We ran DD-r2SCAN on Sc on Si's site next to a vacancy of Si in 4H-SiC [P63mc] (on the hexagonal site of Si and the quasi-cubic site of Si, net spin 3 μB at charge -2 and 2 μB at charge -3) (remark: the same atoms are lower as another defect; the spin is unsure; the pair isn't bound at some charges) and found that its ε(2−/3−) − Ev is 2.80 eV and its Ec − ε(2−/3−) is 0.70 eV.

When Zn(Hf) in ordered Hf0.5Zr0.5O2 [P2_1, #4] (ordered phase of the alloy) is calculated with r2SCAN with HSE06 band edges (remark: the host's gap may be too narrow; the carriers probably lie mostly on the host's atoms), the ε(2+/0) − Ev is 0.96 eV and the Ec − ε(2+/0) is 4.74 eV.